First-principles data

Task: estimate the rev-vdW-DF2 result for the elementary step NH$_2$NH* + * → NHNH* + H* on Rh(111) (remark: this method missed its lab check).
Answer: intrinsic activation energy of the surface step, from the adsorbed reactant 1.06 eV

Q: What does HSE06 on r2SCAN geometries give for a Zn atom (bonded to 4 O; 3.36 Å from the defect) at interstitial H (charge -1; as H on metal; nearest metals Zn at 1.6 Å, In at 2.1 Å, Zn at 2.6 Å, Zn at 3.2 Å and Zn at 3.2 Å) in amorphous indium zinc oxide with an atomic In:Zn ratio of 1:5 (remark: such values missed their lab check; a learned potential made the glass; usually not the lowest form at this charge)?
A: The C_Q(⁶⁷Zn) is -14.3 MHz.

Q: What does ωB97M-V//ωB97X-D3(BJ) give for gaseous InCl2(Me-amd) (name: dichloro(N,N'-dimethylacetamidinato)indium)?
A: The energy change of the cation on relaxation from the neutral geometry is -0.34 eV.

Q: What does r2SCAN-D4/SMD//B3LYP-D4 with no outer waters give for the aqueous conversion of [Cu(C3H6NO2)(H2O)] (distorted T-shaped, singlet, ligand bound by 1 amine N and 1 carboxyl O) to [Cu(C3H6NO2)(H2O)2] (T-shaped, singlet, ligand bound by 1 amine N) (balanced by liquid water; ligand, in any protonation state: L-alaninate) (remark: not checked against measurements)?
A: The ΔG⦵ at 25 °C is 13.3 kJ/mol.